Computed values

Zr₂MoN₃ in C2/m, No. 12, neutral missing Mo atom, relative to the pure elements, supercell of 36 atoms by DFT (PBEsol) => formation energy 1.32 eV
Y₂HfIr₃ in P4/mmm, No. 123, neutral Hf-on-Y antisite defect, relative to the pure elements, supercell of 24 atoms by DFT (PBEsol) => formation energy 0.02 eV
Au₅Cu₃ in Cmmm, No. 65, neutral missing Cu atom (next to 10 Au and 2 Cu), Au-rich environment, 32 atoms per supercell by rev-vdW-DF2 (remark: doubtful: it includes the strain energy of another functional's geometry) => formation energy 0.44 eV
CdZn₃SnO₆ in R3m, No. 160, neutral missing O atom (next to 4 Zn), relative to the pure elements, supercell of 33 atoms by HSE06 hybrid DFT (remark: doubtful: it includes the strain energy of another functional's geometry) => formation energy 2.83 eV